Simulation summary

P63/mmc V2AlC(0001) on I-42d MgGeAs2(001)
functional: r2SCAN+rVV10
remark: this method failed a lab check: work of separation
work of separation (WoS): 3.23 J/m^2

R-3m RbTbS2(0001) on F-43m GaAs(111)B
functional: r2SCAN+rVV10
work of separation (WoS): 0.617 J/m^2
minimum distance across the interface d_min: 2.23 Å
interfacial dipole: -4.98 eV

orthorhombic HfSi2(010) on hexagonal Pt2Si3(10-10)
functional: r2SCAN+rVV10
work of separation (WoS): 2.74 J/m^2
minimum distance across the interface d_min: 2.39 Å
work function of the film minus that of the substrate: -0.777 eV

trigonal Ti3O(0001) on fcc Cu(111), fit 2
functional: r2SCAN+rVV10
work of separation (WoS): 4.04 J/m^2
minimum distance across the interface d_min: 2.42 Å
work function of the film minus that of the substrate: -0.403 eV

rock-salt MgO(100) on cubic Ge(111), fit 2
functional: r2SCAN+rVV10
work of separation (WoS): 0.659 J/m^2
minimum distance across the interface d_min: 1.98 Å
interfacial dipole: -1.83 eV

hexagonal Ta2GaC(0001) on rhombohedral Bi3Se4(0001)
functional: r2SCAN+rVV10
work of separation (WoS): 3.42 J/m^2
minimum distance across the interface d_min: 2.57 Å
work function of the film minus that of the substrate: 0.310 eV

Im-3m Fe(110) on P63/mmc RhTe(10-10)
functional: r2SCAN+rVV10
work of separation (WoS): 2.51 J/m^2
minimum distance across the interface d_min: 2.55 Å
work function of the film minus that of the substrate: 0.243 eV

cubic ZnS(110) on cubic GaSb(110)
functional: r2SCAN+rVV10
work of separation (WoS): 0.363 J/m^2
minimum distance across the interface d_min: 2.39 Å
interfacial dipole: 0.364 eV

P63/mmc C(0001) on R-3m Bi2Te3(0001)
functional: r2SCAN+rVV10
remark: this method failed a lab check: work of separation
work of separation (WoS): 0.282 J/m^2

bcc W(111) on orthorhombic Sb2S3(100)
functional: r2SCAN+rVV10
remark: this method failed a lab check: work of separation
work of separation (WoS): 2.78 J/m^2

cubic MgAu(100) on orthorhombic LaOS(111)
functional: r2SCAN+rVV10
remark: this method failed a lab check: work of separation
work of separation (WoS): 1.69 J/m^2

R-3m Bi2Te2S(0001) on P-3m1 HfS2(0001)
functional: r2SCAN+rVV10
work of separation (WoS): 0.244 J/m^2
minimum distance across the interface d_min: 3.59 Å
interfacial dipole: -0.154 eV